Calculated properties

compound & symmetry & theory & remark & CBM effective mass [mₑ] \\
\hline
monoclinic AgYSr₂Te₄ & P2/m, monoclinic & HSE06 & - & 0.38 \\
MgZn3Ge4As8 & P1 & PBEsol & doubtful: the gap is so narrow that the bands may be inverted & 0.03 \\
trigonal ordered BeCd₂Se₀.₅Te₂.₅ & P3m1, trigonal & r2SCAN & - & 0.14 \\
monoclinic SnZnLi₂STe₃ & Cm, monoclinic & PBEsol & - & 0.22 \\
triclinic CdAg₂GeSe₂S₂ & P1, triclinic & PBEsol+U & - & 0.07 \\
tetragonal ordered Cs₀.₅Na₀.₅MgBi & P4mm, tetragonal & r2SCAN & - & 0.10 \\
tetragonal Ag₂BeSiSe₄ & I4̄, tetragonal & PBEsol & - & 0.14 \\
monoclinic ordered In₀.₅Al₀.₅Te & Cm, monoclinic & MS1 & - & 0.30 \\
Al3AsSb2 & Imm2 & mBJ & - & 0.31 \\
rhombohedral MnSiO₃ & R3̄, rhombohedral & PBEsol+SOC & doubtful & 8.57 \\
orthorhombic BaCsBr₃ & Pnma, orthorhombic & AM05 & - & 0.36 \\
tetragonal ZnK₂O₂ & I4/mmm, tetragonal & r2SCAN & - & 0.64 \\
triclinic ordered CuIn₀.₅Al₀.₅SeS & P1, triclinic & PBEsol & - & 0.10 \\
LaAuS2 & R-3m & SCAN & - & 0.75 \\
tetragonal ordered Sc₀.₂₅Ga₀.₅Al₀.₂₅N & I4̄, tetragonal & r2SCAN & - & 0.42 \\
monoclinic ZnLi₂BrCl₃ & Cm, monoclinic & r2SCAN & - & 0.43 \\
rhombohedral Be₃Cd₂STe₄ & R3m, rhombohedral & r2SCAN & - & 0.23 \\
monoclinic ordered ZnSe₀.₇₅Te₀.₂₅ & Cm, monoclinic & r2SCAN & - & 0.13 \\
monoclinic ordered In₀.₅Ga₀.₅I₃ & C2, monoclinic & optB86b-vdW & - & 0.91 \\
RbK2Ag3Sb2 & R-3m & PBEsol & - & 0.23 \\
Mg3ZnSe4 & P-43m & TASK & - & 0.26 \\
rhombohedral NiCN₂ & R3̄m, rhombohedral & r2SCAN & - & 1.00 \\
tetragonal ordered Mg₀.₆Zn₀.₄Se & I4̄m2, tetragonal & r2SCAN & - & 0.18 \\
cubic MgBa₂TeO₆ & Fm3̄m, cubic & rSCAN & - & 0.37 \\
tetragonal ordered CsMgP₀.₅As₀.₅ & P4mm, tetragonal & PBEsol & - & 0.40 \\
monoclinic AlGa₂P₂Sb & Cm, monoclinic & PBEsol & - & 0.23 \\
triclinic Sc₂CdSeTe₃ & P1, triclinic & r²SCAN+D3(BJ)-ATM+SOC & doubtful & 0.96 \\
monoclinic ZnBaH₂O₂At₂ & Cm, monoclinic & LDA & - & 0.25 \\
PbCd2ZnSe4 & Pm & GLLB-SC & - & 0.26 \\
cubic ordered InP₀.₈₇₅As₀.₁₂₅ & F4̄3m, cubic & AM05 & - & 0.04 \\
hexagonal AgNaF₂ & P6₃/mmc, hexagonal & r²SCAN+D4 & - & 0.58 \\
orthorhombic ordered Mg₀.₅Hg₀.₅S & Pmc2₁, orthorhombic & r2SCAN & - & 0.20 \\